Simulation summary

compound & space group & functional & remark & ω_max(Γ) [cm^-1] \\
\hline
CsHg₅Cl₁₁ & C2/m, no. 12 & r2SCAN+rVV10 & without LO-TO splitting & 350 \\
Ba(BF₄)F & Amm2, no. 38 & DFT (r2SCAN) & has imaginary modes; without LO-TO splitting & 1088 \\
BaMn(SO₄)₂ & P321, no. 150 & r2SCAN+U & without LO-TO splitting & 1176 \\
TlInS₂-III & - & DFT (r2SCAN) & without LO-TO splitting & 289 \\
monoclinic BaIrO3 & C2/m & DFT (r2SCAN) & has imaginary modes; without LO-TO splitting & 641 \\
KCdZn₂(BO₃)₂F & P3̄1c, no. 163 & DFT (r2SCAN) & without LO-TO splitting & 1243 \\
CdZn₂Se₃ & Cc, no. 9 & r2SCAN+rVV10 & without LO-TO splitting & 225 \\
Zr₃Cu & P4/mmm, no. 123 & DFT (r2SCAN) & without LO-TO splitting & 193 \\